DFT results

Compound & Space group & Case & Functional & Remark & Result \\
\hline
α-cristobalite SiO$_2$ (101) with silanol number α$_{OH}$ = 4.9 nm⁻² (single silanols) & - & O atom (in C6H18HfN3OZn; bonded to Hf and Zn; accepting an H bond from O) of the adsorbed product of the step Zn-O-H* + Hf(NMe2)4 → Zn-O-Hf(NMe2)3* + HNMe2 (earlier: ZnMe2 binds at O-H and loses Me as CH4, then H2O replaces the grafted group's Me with OH, releasing CH4), coverage 0.61 per nm² & r²SCAN ΔSCF on r²SCAN+rVV10 geometries & its lab check passed, but had no case like this; the product may have lower forms & core-level O 1s binding energy (from the vacuum level of the adsorbate-free surface, calibrated to one measured line) 535.53 eV; core-level O 1s binding-energy shift (relative to the substrate's own line) -2.44 eV; initial-state part of the O 1s shift (relative to the substrate's own line) -1.16 eV; final-state (screening) part of the O 1s shift (relative to the substrate's own line) -1.28 eV \\
aluminium nitride & P6$_3$mc, #186 & wurtzite structure, in compression along [2-1-10], other stresses relaxed & r2SCAN meta-GGA & - & lowest phonon frequency (over a small supercell's wavevectors without the translations, negative if imaginary, at 12% compressive strain) 4.25 THz; lowest phonon frequency (over a small supercell's wavevectors without the translations, negative if imaginary, at 14% compressive strain) 3.93 THz \\
diamond cubic Si & Fd-3m & Al on Si's site next to B on Si's site, charge -1, spin 1/2, about C3v symmetry, nucleus: Si with 4 Si at 2.36 to 2.37 Å, 5.75 Å from the atom with the most spin, mean of 3 alike & r²SCAN on HSE06 geometries & probably depends on the cell's size & net spin on the atom (in its Voronoi cell) 0.010 electrons \\
HfCl4 adsorbed on amorphous Si3N4 with 4.3 F and 4.3 NH per nm² & - & coverage 0.86 per nm², intact & r²SCAN+rVV10 & one small patch, and a learned potential made the glass; the surface is metastable, as it has a lower form & shortest bond from adsorbate Hf to surface N 2.38 Å; shortest hydrogen bond (N-H···Cl, from the surface's H to the acceptor) 2.40 Å; largest change in Hf-Cl bond length on adsorption 0.053 Å \\
gas-phase reaction RuCpI(CO)2 → RuCp(CO)2 + I & - & - & a collision-limit estimate on r²SCAN-D4//PBE0-D3(BJ) & not checked against measurements & log10 of an upper bound on the high-pressure rate constant in s⁻¹ (200 °C) -8.7; log10 of an upper bound on the high-pressure rate constant in s⁻¹ (300 °C) -4.2; log10 of an upper bound on the high-pressure rate constant in s⁻¹ (400 °C) -1.0 \\
bare Ru(0001) & - & reaction Hf(NMe2)4 → C8H23HfN4* + H* (by C-H scission; Hf(NMe2)4 = tetrakis(dimethylamido)hafnium) at a full inhibitor layer of (dimethylamino)trimethylsilane (bound by SiMe3(NMe2) → SiC5H14N* + ½ H2; 1.9 per nm²), 1.57 nm² cell, gas at 10 Pa & transition-state theory on r²SCAN+rVV10 & not checked against measurements; assumes that the H is carried off; the inhibitors move aside, over an unknown barrier; with estimated vibrations & log10 of the net rate per site in s⁻¹, ignoring competing reactions (150 °C) -8.1; log10 of the net rate per site in s⁻¹, ignoring competing reactions (250 °C) -7.9; log10 of the net rate per site in s⁻¹, ignoring competing reactions (350 °C) -7.6 \\
organosilicate glass (SiCOH) with two methyl groups to three Si (modelled as Si27C18O45H54) & - & reaction Si-O + HCl → Si-Cl + H-O of one molecule with one Si-O bond, at one 1.62 Å bond picked as typical, with the attacked Si bonded to 4 O, and the leaving O to 2 Si at an angle of 145° to the bond, before the molecule comes & r²SCAN+rVV10 & the glass is a bond-switching model & Bader charge of the attacked Si 3.27 e; Bader charge of the leaving O -1.64 e \\
zirconium oxide & Pca2$_1$, #29 & tungsten-on-zirconium substitution & r²SCAN with HSE06 band edges & spin-orbit coupling matters here, and is left out; less sure for a partly filled d or f shell; the host's gap may be too narrow & transition level above valence band (+2/+1) 3.13 eV; transition level below conduction band (+2/+1) 2.37 eV; transition level above valence band (+1/0) 3.41 eV; transition level below conduction band (+1/0) 2.09 eV; transition level above valence band (0/-1) 4.66 eV; transition level below conduction band (0/-1) 0.84 eV \\
MoO$_2$Cl$_2$ + Si$_2$H$_6$ → Mo(SiH$_3$O)$_2$Cl$_2$ (addition, gas phase) & - & - & PBE0-D3(BJ)//ωB97X-D3(BJ) & not checked against measurements & reaction enthalpy at 298 K -156.3 kJ/mol \\
interstitial O in amorphous InGaZnO4 (cooled at 270 K/ps) & - & mean over sites & HSE06 hybrid DFT & a learned potential made the glass; not checked against measurements, and a related check on crystals missed; the RPA puts such levels lower in energy & transition level below conduction band (0/-2) 1.04 eV \\
amorphous oxide of In and Zn in the atomic ratio 1:1 & - & O atom (bonded to 3 In at 2.05 to 2.08 Å), defect-free, quenched sample 2 & r²SCAN with semicore states & such values missed their lab check; a learned potential made the glass & quadrupole coupling C_Q of ¹⁷O 4.72 MHz \\
Ta(NtBu)(NEt2)3 adsorbed on bare NiSi(010), in the setting Pnma, whose b is the shortest axis & - & coverage 0.44 per nm², intact & r²SCAN+rVV10 & the thin slab distorts; the surface is metastable, as it has a lower form & deformation energy of the surface 0.93 eV; deformation energy of the adsorbate 1.49 eV; interaction energy of the deformed adsorbate and surface -4.69 eV; nonlocal dispersion term of the adsorption energy -1.40 eV \\
zincblende GeSi & F-43m, #216 & fluorine at an interstitial site, an ordered alloy, net spin 0 μB at charge +1 and 1 μB at charge 0 & r2SCAN meta-GGA & the same atoms are lower as another defect; one charge is never the lowest (negative U); such barriers missed their lab check, and real ones can be far lower & classical capture barrier from the configuration-coordinate curves (hole capture at charge 0) 0.09 eV \\
conversion of adsorbed CH$_2$CH(CH)O and adsorbed oxygen into adsorbed CH$_2$CH(C)O and adsorbed OH on Rh(211) & - & - & rev-vdW-DF2 & this method missed its lab check & activation barrier from the separately adsorbed reactants 1.31 eV \\
isolated neutral Al–Ni atom pair & - & lowest electronic state found, head-on collision, by centre-of-mass energy & scalar-relativistic Hartree-Fock & not checked against measurements & distance of closest approach (at 3000 eV) 0.296 Å \\
gaseous SnMe(NH2)3 & - & - & PBE0-D3(BJ) & - & dipole moment 1.38 D; HOMO energy -6.76 eV; calculated HOMO-LUMO gap 6.08 eV; zero-point energy 293.9 kJ/mol; standard entropy at 298 K 407 J/(mol K); harmonic wavenumber of the strongest infrared band 510 cm-1 \\